We ran r2SCAN on TiMn₂Co (space group F4̄3m) and found that its avg. Bader charge (Ti) is 1.23 e, its avg. Bader charge (Mn) is -0.08 e and its avg. Bader charge (Co) is -1.06 e.

When CaZn₂Ti₂O₇ (space group Imm2) is calculated with r2SCAN, the avg. Bader charge (Ca) is 1.63 e, the avg. Bader charge (Zn) is 1.32 e, the avg. Bader charge (Ti) is 2.28 e and the avg. Bader charge (O) is -1.26 e.

When FeRh6Zn5 (space group Immm) is calculated with r2SCAN, the avg. Bader charge (Fe) is 0.77 e, the avg. Bader charge (Rh) is -0.50 e and the avg. Bader charge (Zn) is 0.45 e.

We ran r2SCAN+rVV10 on C16H15F3N2S (space group P-1) and found that its avg. Bader charge (C) is 0.20 e, its avg. Bader charge (H) is 0.11 e, its avg. Bader charge (N) is -1.30 e, its avg. Bader charge (S) is -0.10 e and its avg. Bader charge (F) is -0.68 e.

We ran r2SCAN on EuRuB₄ (space group Pbam) and found that its avg. Bader charge (Eu) is 1.46 e, its avg. Bader charge (Ru) is 0.13 e and its avg. Bader charge (B) is -0.40 e.

When LaPd₂Ge₂ (space group I4/mmm) is calculated with r2SCAN, the avg. Bader charge (La) is 1.62 e, the avg. Bader charge (Pd) is -0.59 e and the avg. Bader charge (Ge) is -0.21 e.

When CsNa₂BS₃ (space group Pmmn) is calculated with r2SCAN+rVV10, the avg. Bader charge (Cs) is 0.81 e, the avg. Bader charge (Na) is 0.85 e, the avg. Bader charge (B) is 1.74 e and the avg. Bader charge (S) is -1.42 e.

When Sc₂CuGa₂ (space group C2/m) is calculated with r2SCAN, the avg. Bader charge (Sc) is 1.53 e, the avg. Bader charge (Cu) is -0.85 e and the avg. Bader charge (Ga) is -1.11 e.

We ran r2SCAN on SrNiGaGe2 (space group I-4m2) and found that its avg. Bader charge (Sr) is 1.35 e, its avg. Bader charge (Ni) is -0.26 e, its avg. Bader charge (Ga) is 0.20 e and its avg. Bader charge (Ge) is -0.64 e.

We ran r2SCAN on TaW₃ (space group Immm) and found that its avg. Bader charge (Ta) is 0.79 e and its avg. Bader charge (W) is -0.26 e.

When K₂TlGa₃F₁₂ (space group R3̄m) is calculated with r2SCAN, the avg. Bader charge (K) is 0.93 e, the avg. Bader charge (Tl) is 0.90 e, the avg. Bader charge (Ga) is 2.20 e and the avg. Bader charge (F) is -0.78 e.

We ran r2SCAN on Fe₂RhPt (space group P4/mmm) and found that its avg. Bader charge (Fe) is 0.75 e, its avg. Bader charge (Rh) is -0.51 e and its avg. Bader charge (Pt) is -1.00 e.

We ran r2SCAN on MgAu8Al2 (space group C2/m) and found that its avg. Bader charge (Mg) is 1.65 e, its avg. Bader charge (Au) is -0.69 e and its avg. Bader charge (Al) is 1.93 e.

We ran r2SCAN on Y₄CuIn₃ (space group P4/mmm) and found that its avg. Bader charge (Y) is 1.44 e, its avg. Bader charge (Cu) is -1.56 e and its avg. Bader charge (In) is -1.39 e.

We ran r2SCAN on BaPdSn₆ (space group P4/mmm) and found that its avg. Bader charge (Ba) is 1.30 e, its avg. Bader charge (Pd) is -0.68 e and its avg. Bader charge (Sn) is -0.10 e.

We ran r2SCAN on NaEr(PO₄)F (space group C2/m) and found that its avg. Bader charge (Na) is 0.90 e, its avg. Bader charge (Er) is 2.34 e, its avg. Bader charge (P) is 3.88 e, its avg. Bader charge (O) is -1.57 e and its avg. Bader charge (F) is -0.83 e.